the reaction Ru(CH2CHCHCH2)(PhEt)* → Ru(PhEt)* + CH2CHCHCH2* on Ru(10-15) precovered with 1.2 PhEt per nm² (1.69 nm² cell, PhEt: ethylbenzene) was studied in harmonic transition-state theory on r2SCAN+rVV10//rev-vdW-DF2 (remark: the same calculation in rev-vdW-DF2 missed its lab check on clean surfaces' barriers; the barrier may be too high, as the path starts above the reactants' lowest state; the saddle has no imaginary mode on a rigid slab; may be too fast, as any rise to the separated fragments isn't counted), where its log10 γ (reaction probability per gas-phase collision with the surface, no blocking by the layer, 300 °C) equals 0.0. Within harmonic transition-state theory on r2SCAN+rVV10//rev-vdW-DF2, the elementary step HCOOH* → HCOO* + H* on CH2CHCH2-covered Ir(111) with 2.9 preadsorbed CH2CHCH2 per nm² (cell cross-section 1.03 nm^2) (remark: the same calculation in rev-vdW-DF2 missed its lab check on clean surfaces' barriers; any barrier to entering the layer is left out) is found to have a log10 γ (reaction probability per gas-phase collision with the surface, no blocking by the layer, 300 °C) of 0.0. Within harmonic transition-state theory on RPBE//rev-vdW-DF2, the dissociation of SiHCl3* into SiHCl2* and Cl* on the Si-terminated C54 TiSi2(111) surface precovered with 5.9 I atoms/nm² (cell cross-section 1.36 nm^2) (remark: the layer has a lower arrangement that the search missed; the surface itself rearranges; only an estimate, as no saddle converged) is found to have a log10 γ (reaction probability per gas-phase collision with the surface, no blocking by the layer, 300 °C) of -31.8. Within harmonic transition-state theory on RPBE//rev-vdW-DF2, the elementary step N2O* → NO* + N* on O-covered Mo(110) with 10.7 preadsorbed O atoms per nm² (cell cross-section 1.12 nm^2) (remark: the layer has a lower arrangement that the search missed; the barrier may be far too high, as the path may not begin at the reactant's lowest pose; the layer rearranges into a higher form than its reference, and a lower one may exist; the barrier may be far too high, as the top wasn't joined to the reactant; no saddle, as the path falls straight to the products) is found to have a log10 γ (reaction probability per gas-phase collision with the surface, no blocking by the layer, 300 °C) of -3.4.